{"compound": "CuY5Te4", "space_group": "#87", "method": "PET-OMat-S (machine-learned potential)", "atomic volume [Å3/atom]": 28}
{"compound": "PtSrGe(001) slab", "space_group": "#198", "system": "film thickness 9.9 Å", "method": "MS1", "remark": "doubtful: it includes the strain energy of another functional's geometry", "γ_surf [J/m^2]": 1.1}